Simulation summary

DFT (PBEsol) gives cubic Sc2MgAu in Fm-3m a magnetic moment of 0.00 Bohr magnetons per atom.
DFT (r2SCAN) gives cubic ScFeIr6 in Fm-3m a magnetic moment of 0.00 Bohr magnetons per atom.
DFT (r2SCAN) predicts that orthorhombic ScTaNi2Si2 in Pmn21 has a magnetic moment of 0.00 Bohr magnetons per atom.
r²SCAN+rVV10 predicts that trigonal K3Li2Th3P4 in P-3m1 has a magnetic moment of 0.00 Bohr magnetons per atom.